Compound & Space group & Functional & EFG asymmetry parameter η at the Ag site \\
\hline
hexagonal Ca$_3$Ag$_3$Sb$_2$As & No. 189 & r2SCAN meta-GGA & 0.07 \\